At the DFT (r2SCAN) level, rhombohedral Cr2CuIO6 in R3, rhombohedral shows a formation energy per atom of -1.24 eV per atom. According to HSE12s, hexagonal Ga2LaLuNi4 in P-6m2, hexagonal has a single-crystal elastic constant C33 of 126.9 GPa, a single-crystal elastic constant C44 of 25.61 GPa, a Poisson's ratio (Voigt–Reuss–Hill average) of 0.333, a longitudinal sound speed in the polycrystalline material of 4.137 km s⁻¹, a S-wave velocity of the polycrystalline material of 2.070 km s⁻¹ and a θ_D^el of 269.8 K. According to PET-OMat-S (machine-learned potential), CaTaNbIr3 in I4/mmm has an atomic volume of 17.5 Å3/atom. At the optB86b-vdW level, orthorhombic As2Ni5Sn in Immm, orthorhombic shows an electronic DOS in a window of about ±0.2 eV centered on the Fermi energy of 0.675 states/eV per atom.